Calculated properties

InPd5P(112) slab in #123, terminated by 2 Pd, with PdInP beneath by r2SCAN -> workfunction 4.7 eV
In3ZnRh3(01-12) slab in #166, RhZnIn-terminated, with Rh2In2 beneath by r2SCAN -> workfunction 4.2 eV
delta-AuSn in P63/mmc, (10-11) surface, ending in Sn over Au by r2SCAN -> workfunction 4.4 eV
InAg4P10(10-14) slab in #160, terminated by 3 P, with Ag beneath by r2SCAN -> workfunction 5.3 eV
Sn2Pd4LaBa(10-11) slab in #187, Pd-terminated, with Pd beneath by r2SCAN -> workfunction 3.9 eV
Mn3As2(101) slab in #12, As-terminated, with As and 2 Mn beneath by r2SCAN -> workfunction 4.5 eV
Fe2YB2(001) slab in #139, terminated by a half layer of Y, with B beneath by r2SCAN -> workfunction 2.5 eV
Mn3V(PO4)6 in R3, (10-11) surface, ending in O (out of PO) over O, P (out of PO) and 2 O by r2SCAN (remark: The work function lies outside the usual range, so it may be wrong) -> workfunction 9.0 eV